SrB2C2 (space group I4/mcm) by PBEsol => elastic stiffness coefficient c33 153.6 GPa, elastic stiffness coefficient c44 61.26 GPa, ν_VRH 0.211, aggregate compressional wave velocity V_P 8.319 km/s, speed of sound (shear waves, polycrystal) 5.037 km/s, Debye temperature Θ_D from the average sound velocity 731.1 K
NbBS (space group R-3m) by rVV10 => elastic stiffness coefficient c33 85.66 GPa, elastic stiffness coefficient c44 17.07 GPa, ν_VRH 0.250
Ta3Mo4 (space group R3m) by PBEsol => elastic stiffness coefficient c33 353.8 GPa, elastic stiffness coefficient c44 122.8 GPa, ν_VRH 0.318, aggregate compressional wave velocity V_P 5.353 km/s, speed of sound (shear waves, polycrystal) 2.764 km/s, Debye temperature Θ_D from the average sound velocity 364.2 K
Nb4B2SnTe (space group P-6m2) by HSE06 => elastic stiffness coefficient c33 283.8 GPa, elastic stiffness coefficient c44 137.8 GPa, ν_VRH 0.242, aggregate compressional wave velocity V_P 6.092 km/s, speed of sound (shear waves, polycrystal) 3.553 km/s, Debye temperature Θ_D from the average sound velocity 462.2 K
TiAlSe (space group P4/nmm) by r²SCAN => elastic stiffness coefficient c33 153.9 GPa, elastic stiffness coefficient c44 54.70 GPa, ν_VRH 0.295
CsZnInBr6 (space group P312) by PBEsol => elastic stiffness coefficient c33 17.92 GPa, elastic stiffness coefficient c44 5.31 GPa, largest normal-mode wavenumber at the simulation cell's Brillouin-zone center 194.7 cm-1, ν_VRH 0.327, aggregate compressional wave velocity V_P 2.407 km/s, speed of sound (shear waves, polycrystal) 1.221 km/s
La2CoGa (space group R3m) by PBEsol => elastic stiffness coefficient c33 25.79 GPa, elastic stiffness coefficient c44 30.13 GPa, ν_VRH 0.311, aggregate compressional wave velocity V_P 2.804 km/s, speed of sound (shear waves, polycrystal) 1.468 km/s, Debye temperature Θ_D from the average sound velocity 172.2 K
Hf3NbCN2 (space group I4mm) by PBEsol => elastic stiffness coefficient c33 424.6 GPa, elastic stiffness coefficient c44 126.1 GPa, ν_VRH 0.277, aggregate compressional wave velocity V_P 5.742 km/s, speed of sound (shear waves, polycrystal) 3.188 km/s, Debye temperature Θ_D from the average sound velocity 450.0 K
GaBP2 (space group P-4m2) by PBEsol => elastic stiffness coefficient c33 228.3 GPa, elastic stiffness coefficient c44 100.5 GPa, ν_VRH 0.211, empirically estimated Vickers hardness 12.67 GPa, aggregate compressional wave velocity V_P 7.738 km/s, speed of sound (shear waves, polycrystal) 4.684 km/s
La2Si2Te (space group R-3m) by PBEsol => elastic stiffness coefficient c33 130.2 GPa, elastic stiffness coefficient c44 57.97 GPa, Drude plasma energy ħω_p averaged over directions 4.279 eV, ab-plane unscreened plasma frequency 5.169 eV, c-axis Drude plasma frequency 1.226 eV, orientationally averaged ρλ figure of merit 18.63 10⁻¹⁶ Ω m²
LaRhSi (space group P4/nmm) by PBEsol => elastic stiffness coefficient c33 60.52 GPa, elastic stiffness coefficient c44 25.25 GPa, ν_VRH 0.265, aggregate compressional wave velocity V_P 4.017 km/s, speed of sound (shear waves, polycrystal) 2.272 km/s, Debye temperature Θ_D from the average sound velocity 275.4 K
ScAl2N3 (space group I-4m2) by PBEsol => elastic stiffness coefficient c33 244.5 GPa, elastic stiffness coefficient c44 78.87 GPa, ν_VRH 0.328, aggregate compressional wave velocity V_P 9.021 km/s, speed of sound (shear waves, polycrystal) 4.562 km/s, Debye temperature Θ_D from the average sound velocity 671.4 K
PbTe2 (space group I4/mcm) by PBEsol => elastic stiffness coefficient c33 54.13 GPa, elastic stiffness coefficient c44 23.47 GPa, ν_VRH 0.331, aggregate compressional wave velocity V_P 2.911 km/s, speed of sound (shear waves, polycrystal) 1.463 km/s, Debye temperature Θ_D from the average sound velocity 153.8 K
Ta2Nb4C3N3 (space group P3m1) by PBEsol => elastic stiffness coefficient c33 644.8 GPa, elastic stiffness coefficient c44 127.4 GPa, ν_VRH 0.281, aggregate compressional wave velocity V_P 7.293 km/s, speed of sound (shear waves, polycrystal) 4.028 km/s, Debye temperature Θ_D from the average sound velocity 606.6 K
Ca4Cd (space group I4/m) by HSE06 => elastic stiffness coefficient c33 41.14 GPa, elastic stiffness coefficient c44 15.83 GPa, ν_VRH 0.306, aggregate compressional wave velocity V_P 3.677 km/s, speed of sound (shear waves, polycrystal) 1.942 km/s, Debye temperature Θ_D from the average sound velocity 192.3 K
Ge3Si2C (space group I-4m2) by PBEsol => elastic stiffness coefficient c33 171.4 GPa, elastic stiffness coefficient c44 77.54 GPa, ν_VRH 0.234, empirically estimated Vickers hardness 9.595 GPa, aggregate compressional wave velocity V_P 6.430 km/s, speed of sound (shear waves, polycrystal) 3.789 km/s
Zr4PdPt (space group P4/mmm) by PBEsol => elastic stiffness coefficient c33 168.5 GPa, elastic stiffness coefficient c44 71.62 GPa, ν_VRH 0.325, aggregate compressional wave velocity V_P 4.787 km/s, speed of sound (shear waves, polycrystal) 2.437 km/s, Debye temperature Θ_D from the average sound velocity 302.5 K
RbK4CuO2Se (space group P4/mmm) by PBEsol => elastic stiffness coefficient c33 62.11 GPa, elastic stiffness coefficient c44 7.19 GPa, ν_VRH 0.303, aggregate compressional wave velocity V_P 3.862 km/s, speed of sound (shear waves, polycrystal) 2.054 km/s, Debye temperature Θ_D from the average sound velocity 226.7 K
TiP2O6F2 (space group P-3) by LDA => elastic stiffness coefficient c33 54.52 GPa, elastic stiffness coefficient c44 25.68 GPa, ν_VRH 0.220
AlB4N5 (space group I-4m2) by GFN1-xTB (tight binding) => elastic stiffness coefficient c33 547.4 GPa, elastic stiffness coefficient c44 226.2 GPa, ν_VRH 0.201, empirically estimated Vickers hardness 33.59 GPa, aggregate compressional wave velocity V_P 13.27 km/s, speed of sound (shear waves, polycrystal) 8.121 km/s
Pd5Pt (space group P4/mmm) by HSE06 => elastic stiffness coefficient c33 236.2 GPa, elastic stiffness coefficient c44 55.49 GPa, ν_VRH 0.396, aggregate compressional wave velocity V_P 4.293 km/s, speed of sound (shear waves, polycrystal) 1.784 km/s, Debye temperature Θ_D from the average sound velocity 244.1 K
KSrSb (space group P4/nmm) by PBEsol => elastic stiffness coefficient c33 28.62 GPa, elastic stiffness coefficient c44 2.95 GPa, median energy of optical transitions 3.101 eV, ν_VRH 0.335, aggregate compressional wave velocity V_P 2.736 km/s, speed of sound (shear waves, polycrystal) 1.362 km/s
In6N2PAs3 (space group P3m1) by PBEsol => elastic stiffness coefficient c33 136.2 GPa, elastic stiffness coefficient c44 24.44 GPa, ν_VRH 0.330, empirically estimated Vickers hardness 3.972 GPa, aggregate compressional wave velocity V_P 4.221 km/s, speed of sound (shear waves, polycrystal) 2.125 km/s
PtCuAl2 (space group P-6m2) by PBEsol => elastic stiffness coefficient c33 282.6 GPa, elastic stiffness coefficient c44 62.22 GPa, Drude plasma energy ħω_p averaged over directions 6.313 eV, ab-plane unscreened plasma frequency 5.506 eV, c-axis Drude plasma frequency 7.677 eV, orientationally averaged ρλ figure of merit 11.09 10⁻¹⁶ Ω m²
PtCo3Si4 (space group R3) by r²SCAN => elastic stiffness coefficient c33 387.9 GPa, elastic stiffness coefficient c44 82.13 GPa, ν_VRH 0.334, aggregate compressional wave velocity V_P 6.364 km/s, speed of sound (shear waves, polycrystal) 3.179 km/s, Debye temperature Θ_D from the average sound velocity 470.6 K
Cu2Si (space group R-3m) by PBEsol => elastic stiffness coefficient c33 248.9 GPa, elastic stiffness coefficient c44 34.63 GPa, Drude plasma energy ħω_p averaged over directions 7.242 eV, ab-plane unscreened plasma frequency 7.527 eV, c-axis Drude plasma frequency 6.635 eV, orientationally averaged ρλ figure of merit 9.369 10⁻¹⁶ Ω m²
Ca2LaAlN (space group P4/mmm) by PBEsol => elastic stiffness coefficient c33 120.1 GPa, elastic stiffness coefficient c44 44.49 GPa, Drude plasma energy ħω_p averaged over directions 2.891 eV, ab-plane unscreened plasma frequency 2.995 eV, c-axis Drude plasma frequency 2.670 eV, orientationally averaged ρλ figure of merit 17.63 10⁻¹⁶ Ω m²
Hf2CSi (space group P6_3/mmc) by HSE12 => elastic stiffness coefficient c33 331.3 GPa, elastic stiffness coefficient c44 132.9 GPa, ν_VRH 0.220, aggregate compressional wave velocity V_P 5.603 km/s, speed of sound (shear waves, polycrystal) 3.357 km/s, Debye temperature Θ_D from the average sound velocity 444.3 K
InYO2 (space group P6_3/mmc) by LDA => elastic stiffness coefficient c33 280.4 GPa, elastic stiffness coefficient c44 25.12 GPa, ν_VRH 0.352, aggregate compressional wave velocity V_P 5.348 km/s, speed of sound (shear waves, polycrystal) 2.556 km/s, Debye temperature Θ_D from the average sound velocity 338.2 K
ZrNbRuC (space group P-6m2) by PBEsol => elastic stiffness coefficient c33 406.3 GPa, elastic stiffness coefficient c44 54.76 GPa, ν_VRH 0.331, aggregate compressional wave velocity V_P 6.225 km/s, speed of sound (shear waves, polycrystal) 3.131 km/s, Debye temperature Θ_D from the average sound velocity 431.0 K
SrMgAg5 (space group I-4m2) by HSE06 => elastic stiffness coefficient c33 103.6 GPa, elastic stiffness coefficient c44 17.79 GPa, ν_VRH 0.347, aggregate compressional wave velocity V_P 3.368 km/s, speed of sound (shear waves, polycrystal) 1.632 km/s, Debye temperature Θ_D from the average sound velocity 196.9 K
BeHg4S5 (space group I-4) by PBEsol => elastic stiffness coefficient c33 85.13 GPa, elastic stiffness coefficient c44 31.08 GPa, ν_VRH 0.353, aggregate compressional wave velocity V_P 3.636 km/s, speed of sound (shear waves, polycrystal) 1.734 km/s, Debye temperature Θ_D from the average sound velocity 205.8 K